When I atom transfer from adsorbed AlH(CH₃)I to the Al-terminated Al₃Ta(110) surface, leaving AlH(CH₃)* is calculated with harmonic transition-state theory on optB88-vdW//rev-vdW-DF2 (remark: the same calculation in rev-vdW-DF2 missed its lab check on barriers), the log10(kf/s⁻¹) at 200 °C is 8.3, the log10(kf/s⁻¹) at 300 °C is 9.0, the log10(kf/s⁻¹) at 400 °C is 9.4, the log10 of the reverse rate coefficient in s⁻¹ per surface site at 300 °C, for unit coverages of the reacting species is 11.2 and the log10 of the reactive uptake coefficient per gas-surface collision at T = 300 °C is 0.0.
We ran harmonic transition-state theory on rev-vdW-DF2 on Si₂H₆* → SiH₃SiH₂* + H* on Si-terminated C54-TiSi₂(111) (8.8 preadsorbed Si/nm²) (supercell area of 1.36 nm²) (remark: this method missed its lab check on clean surfaces' barriers) and found that its log10(kf/s⁻¹) at 200 °C is 3.9, its log10(kf/s⁻¹) at 300 °C is 5.3, its log10(kf/s⁻¹) at 400 °C is 6.2, its log10 of the reverse rate coefficient in s⁻¹ per surface site at 300 °C, for unit coverages of the reacting species is 0.4 and its log10 of the reactive uptake coefficient per gas-surface collision at T = 300 °C is -7.0.
When the reaction MoCp(CO)2* → Mo(CO)2* + (Cp)* on Mo(110) is calculated with harmonic transition-state theory on optB88-vdW//rev-vdW-DF2 (remark: the same calculation in rev-vdW-DF2 missed its lab check on barriers; a much lower path may exist; DFT didn't follow the whole path), the log10(kf/s⁻¹) at 200 °C is -4.7, the log10(kf/s⁻¹) at 300 °C is -1.7, the log10(kf/s⁻¹) at 400 °C is 0.5 and the log10 of the reverse rate coefficient in s⁻¹ per surface site at 300 °C, for unit coverages of the reacting species is 4.4.
When dissociation of adsorbed SiH₂Cl into SiHCl* and H* on Si-terminated t-WSi₂(112) (tetragonal) is calculated with harmonic transition-state theory on optB88-vdW//rev-vdW-DF2 (remark: the same calculation in rev-vdW-DF2 missed its lab check on barriers), the log10(kf/s⁻¹) at 200 °C is 6.4, the log10(kf/s⁻¹) at 300 °C is 7.4, the log10(kf/s⁻¹) at 400 °C is 8.0 and the log10 of the reverse rate coefficient in s⁻¹ per surface site at 300 °C, for unit coverages of the reacting species is 5.0.
We ran harmonic transition-state theory on RPBE//rev-vdW-DF2 on CH₂CHCHCCCH₂* → CH₂CCCHCHCH* + H* on Al/Ir-terminated IrAl(110) and found that its log10(kf/s⁻¹) at 200 °C is 6.9, its log10(kf/s⁻¹) at 300 °C is 8.0, its log10(kf/s⁻¹) at 400 °C is 8.8, its log10 of the reverse rate coefficient in s⁻¹ per surface site at 300 °C, for unit coverages of the reacting species is 5.6 and its log10 of the reactive uptake coefficient per gas-surface collision at T = 300 °C is 0.0.
We ran harmonic transition-state theory on rev-vdW-DF2 on the reaction CH2CHCHCH2O* → CH2CHCHCH2* + O* on Ru(10-11) (remark: this method missed its lab check on barriers) and found that its log10(kf/s⁻¹) at 200 °C is 6.2, its log10(kf/s⁻¹) at 300 °C is 7.6, its log10(kf/s⁻¹) at 400 °C is 8.5 and its log10 of the reverse rate coefficient in s⁻¹ per surface site at 300 °C, for unit coverages of the reacting species is -0.8.
When the decomposition of surface-bound CH₃CCCCH₃ to surface-bound CH₃CC and CH₃C on aluminum-terminated RuAl(100) is calculated with harmonic transition-state theory on optB88-vdW//rev-vdW-DF2 (remark: the same calculation in rev-vdW-DF2 missed its lab check on barriers; the saddle has no imaginary mode on a rigid slab), the log10(kf/s⁻¹) at 200 °C is -2.3, the log10(kf/s⁻¹) at 300 °C is 0.3, the log10(kf/s⁻¹) at 400 °C is 2.1 and the log10 of the reverse rate coefficient in s⁻¹ per surface site at 300 °C, for unit coverages of the reacting species is 10.1.
When SiCl₄* dissociation to SiCl₃* + Cl* over the Ru/Si-terminated CsCl-type RuSi(110) slab is calculated with harmonic transition-state theory on RPBE//rev-vdW-DF2 (remark: DFT didn't follow the whole path; the reactant is unbound in this method, so this means little), the log10(kf/s⁻¹) at 200 °C is 0.7, the log10(kf/s⁻¹) at 300 °C is 2.7 and the log10(kf/s⁻¹) at 400 °C is 4.2.
We ran harmonic transition-state theory on rev-vdW-DF2 on the elementary step *H₂ + *F → *HF + *H on the Si-terminated (011) surface of PtSi (lattice parameters b < a < c) (remark: this method missed its lab check on barriers) and found that its log10 of the forward rate coefficient in s⁻¹ per surface site at 200 °C, for unit coverages of the reactants is -7.3, its log10 of the forward rate coefficient in s⁻¹ per surface site at 300 °C, for unit coverages of the reactants is -4.4, its log10 of the forward rate coefficient in s⁻¹ per surface site at 400 °C, for unit coverages of the reactants is -2.3 and its log10 of the reverse rate coefficient in s⁻¹ per surface site at 300 °C, for unit coverages of the reacting species is 6.3.
We ran harmonic transition-state theory on RPBE//rev-vdW-DF2 on the reaction AlH3(N(CH3)3)* → AlH2(N(CH3)3)* + H* on Al-terminated θ-CuAl2(001) precovered with 15.7 Al per nm² (supercell area of 1.46 nm²) (remark: may be too fast, as any rise to the separated fragments isn't counted) and found that its log10(kf/s⁻¹) at 200 °C is 10.3, its log10(kf/s⁻¹) at 300 °C is 10.8, its log10(kf/s⁻¹) at 400 °C is 11.1 and its log10 of the reactive uptake coefficient per gas-surface collision at T = 300 °C is -3.1.
When the reaction Ta(NH2)F2* → Ta(NH)F2* + H* on N-terminated ε-TaN(10-11) is calculated with harmonic transition-state theory on r2SCAN+rVV10//rev-vdW-DF2 (remark: the same calculation in rev-vdW-DF2 missed its lab check on barriers), the log10(kf/s⁻¹) at 200 °C is 1.9, the log10(kf/s⁻¹) at 300 °C is 3.8, the log10(kf/s⁻¹) at 400 °C is 5.2 and the log10 of the reverse rate coefficient in s⁻¹ per surface site at 300 °C, for unit coverages of the reacting species is -6.8.
When the surface reaction Si₂H₆_ads + F_ads → SiH₃SiH₂_ads + HF_ads on Si-terminated Mo₃Si(110) is calculated with harmonic transition-state theory on optB88-vdW//rev-vdW-DF2 (remark: the same calculation in rev-vdW-DF2 missed its lab check on barriers; an adsorbate has partly split), the log10 of the forward rate coefficient in s⁻¹ per surface site at 200 °C, for unit coverages of the reactants is -0.3, the log10 of the forward rate coefficient in s⁻¹ per surface site at 300 °C, for unit coverages of the reactants is 2.0, the log10 of the forward rate coefficient in s⁻¹ per surface site at 400 °C, for unit coverages of the reactants is 3.7 and the log10 of the reverse rate coefficient in s⁻¹ per surface site at 300 °C, for unit coverages of the reacting species is 8.0.
When the reaction CH2C* → CHC* + H* on Ir(111) is calculated with harmonic transition-state theory on optB88-vdW//rev-vdW-DF2 (remark: the same calculation in rev-vdW-DF2 missed its lab check on barriers), the log10(kf/s⁻¹) at 200 °C is -0.8, the log10(kf/s⁻¹) at 300 °C is 1.7, the log10(kf/s⁻¹) at 400 °C is 3.5 and the log10 of the reverse rate coefficient in s⁻¹ per surface site at 300 °C, for unit coverages of the reacting species is 6.3.
We ran harmonic transition-state theory on rev-vdW-DF2 on the reaction Co(iPr-dad)2* → Co(CH3CH(CH3)NCHCNCH(CH3)CH3)(iPr-dad)* + H* on Si-terminated CoSi2(111) (iPr-dad: 1,4-diisopropyl-1,4-diazabutadiene) (remark: this method missed its lab check on barriers) and found that its log10(kf/s⁻¹) at 200 °C is 6.0, its log10(kf/s⁻¹) at 300 °C is 7.2, its log10(kf/s⁻¹) at 400 °C is 8.1 and its log10 of the reactive uptake coefficient per gas-surface collision at T = 300 °C is -0.8.
When Rh(CH₂CHCH₂)(CO)(ads) → Rh(CH₂CHCH₂)(ads) + CO(ads) on mixed-terminated (Al/Rh) RhAl(110) is calculated with harmonic transition-state theory on rev-vdW-DF2 (remark: this method missed its lab check on barriers), the log10(kf/s⁻¹) at 200 °C is 5.4, the log10(kf/s⁻¹) at 300 °C is 6.6, the log10(kf/s⁻¹) at 400 °C is 7.5 and the log10 of the reverse rate coefficient in s⁻¹ per surface site at 300 °C, for unit coverages of the reacting species is 9.4.
When the reaction CH3CHCH* → CH3CHC* + H* on Al-terminated Al3Ti(110) is calculated with harmonic transition-state theory on rev-vdW-DF2 (remark: this method missed its lab check on barriers), the log10(kf/s⁻¹) at 200 °C is 10.2, the log10(kf/s⁻¹) at 300 °C is 10.7, the log10(kf/s⁻¹) at 400 °C is 11.1 and the log10 of the reverse rate coefficient in s⁻¹ per surface site at 300 °C, for unit coverages of the reacting species is 10.7.